Computed values

[GGA-PBE] GaAlN2 (P3m1, trigonal), (0001) biaxial strain, ε∥ = -3.6%, ε⊥ = 0: direction-averaged hole mass mh (harmonic mean) = 0.715 m_e, strain energy per atom = 46.44 meV atom⁻¹, mean in-plane stress σ∥ (positive = tensile) = -19.72 GPa
[GGA-PBE] Pb4SSe2Te (C2/m, monoclinic), +2% [010] uniaxial strain (remark: doubtful: the gap is so narrow that the bands may be inverted): direction-averaged hole mass mh (harmonic mean) = 0.119 m_e
[GGA-PBE] SbGa3Al2N6 (Cm, monoclinic): direction-averaged hole mass mh (harmonic mean) = 0.794 m_e
[r²SCAN] BaSrHf2O6 (P4/mmm, tetragonal) (remark: doubtful): direction-averaged hole mass mh (harmonic mean) = 1.257 m_e
[RPBE] InAl2GaPAs3 (Pm, monoclinic), ε_biax = +1.5% in the (001) plane: direction-averaged hole mass mh (harmonic mean) = 0.178 m_e
[GGA-PBE] Sc2YAlO6 (R3, rhombohedral) (remark: doubtful): direction-averaged hole mass mh (harmonic mean) = 1.918 m_e
[r²SCAN] BaFBr (P4/nmm, tetragonal), lattice parameters set to BaFCl values: direction-averaged hole mass mh (harmonic mean) = 1.050 m_e
[r²SCAN] Ca2ZrTiO6 (Pmm2, orthorhombic) (remark: doubtful): direction-averaged hole mass mh (harmonic mean) = 1.753 m_e
[LDA] Mg2GeSiN4 (Pc), -1% uniaxial strain along [100]: direction-averaged hole mass mh (harmonic mean) = 1.488 m_e, strain energy per atom = 0.924 meV atom⁻¹, uniaxial stress (+ tensile, − compressive) = -2.555 GPa
[PBEsol+U] MgZnIr4O8 (F-43m, cubic) (remark: doubtful): direction-averaged hole mass mh (harmonic mean) = 5.001 m_e
[WC] cubic K2Sn2O3, ε_biax = +0.8% in the (111) plane: direction-averaged hole mass mh (harmonic mean) = 0.191 m_e, strain energy per atom = 0.483 meV atom⁻¹, mean in-plane stress σ∥ (positive = tensile) = 0.464 GPa
[GGA-PBEsol] ScGaZnO4 (R3m, rhombohedral) (remark: doubtful): direction-averaged hole mass mh (harmonic mean) = 1.272 m_e